| Compound | System | Functional | Remark | Result |
|---|---|---|---|---|
| amorphous HfO₂ (6.7 OH/nm²) after the reaction O-H* + Ru(PhEt)(Et-chd) → O-Ru(PhEt)(Et-chd·H)* | reaction Ru(PhEt)(Et-chd·H)* + H2 → RuH(PhEt)(Et-chd·H)* + H* (with that H on an atom that held the fragment), 1.19 nm² cell, gas at 10 Pa | transition-state theory on r²SCAN+rVV10 | not checked against measurements; a lower path may exist; one patch of a glass that a learned potential made; the precursor's own reaction is doubtful; the product can fall back, so it assumes a further step that takes 1 s; with estimated vibrations | log10 of the net rate per site in s⁻¹, ignoring competing reactions (150 °C) -23.1; log10 of the net rate per site in s⁻¹, ignoring competing reactions (250 °C) -20.7; log10 of the net rate per site in s⁻¹, ignoring competing reactions (350 °C) -19.0; log10 of the net rate per site in s⁻¹, ignoring competing reactions (450 °C) -17.9 |
| TiN (100), bare | reaction Mo(CO)6 → Mo(CO)5* + CO* at a full inhibitor layer of iodoethane (bound by EtI → C2H5* + I*; 1.7 per nm²), less one molecule per cell,, 1.78 nm² cell, gas at 10 Pa | transition-state theory on optB88-vdW//r²SCAN+rVV10 | not checked against measurements; from a constrained structure, not a true saddle; its electronic state is in doubt; the product can fall back, so it assumes a further step that takes 1 s; with estimated vibrations | log10 of the net rate per site in s⁻¹, ignoring competing reactions (150 °C) -3.2; log10 of the net rate per site in s⁻¹, ignoring competing reactions (250 °C) -5.2; log10 of the net rate per site in s⁻¹, ignoring competing reactions (350 °C) -6.9 |
| amorphous SiO₂ surface bearing 4.1 OH groups per nm² | reaction [C7H17NO2Si]H* + Ru(EtCp)2 → [C7H17NO2Si]Ru(EtCp)* + EtCpH (Ru(EtCp)2 = bis(ethylcyclopentadienyl)ruthenium) at a full inhibitor layer of (3-aminopropyl)triethoxysilane (bound by APTES + H* → SiC7H18NO2* + C2H6O; 1.4 per nm²), 1.45 nm² cell, gas at 10 Pa | transition-state theory on r²SCAN+rVV10 | not checked against measurements; an unconfirmed saddle; one patch of a glass that a learned potential made; the separated products may be too high; the slab has a lower form; with estimated vibrations | log10 of the net rate per site in s⁻¹, ignoring competing reactions (150 °C) -25.8; log10 of the net rate per site in s⁻¹, ignoring competing reactions (250 °C) -20.6; log10 of the net rate per site in s⁻¹, ignoring competing reactions (350 °C) -17.7 |
| O-precovered W(110) (θ = 0.5 ML, threefold hollows, 2×1 structure) | reaction RuCp2 → C10H9Ru* + H* (by C-H scission, on the surface's metal atoms; RuCp2 = bis(cyclopentadienyl)ruthenium), 1.13 nm² cell, gas at 10 Pa | transition-state theory on optB88-vdW//r²SCAN+rVV10 | r2SCAN+rVV10 missed its lab check on sticking probabilities; assumes that the H is carried off | log10 of the net rate per site in s⁻¹, ignoring competing reactions (150 °C) 0.7; log10 of the net rate per site in s⁻¹, ignoring competing reactions (250 °C) 0.6; log10 of the net rate per site in s⁻¹, ignoring competing reactions (350 °C) 0.5; log10 of the net rate per site in s⁻¹, ignoring competing reactions (450 °C) 0.5 |
| bare Ru(0001) | reaction Hf(NMe2)4 → C8H23HfN4* + H* (by C-H scission; Hf(NMe2)4 = tetrakis(dimethylamido)hafnium) at a full inhibitor layer of benzenethiol (bound by PhSH → C6H5S* + ½ H2; 1.9 per nm²), 1.57 nm² cell, gas at 10 Pa | transition-state theory on optB88-vdW//r²SCAN+rVV10 | not checked against measurements; assumes that the H is carried off; the inhibitors move aside, over an unknown barrier; with estimated vibrations | log10 of the net rate per site in s⁻¹, ignoring competing reactions (150 °C) -2.2; log10 of the net rate per site in s⁻¹, ignoring competing reactions (250 °C) -3.0; log10 of the net rate per site in s⁻¹, ignoring competing reactions (350 °C) -3.6 |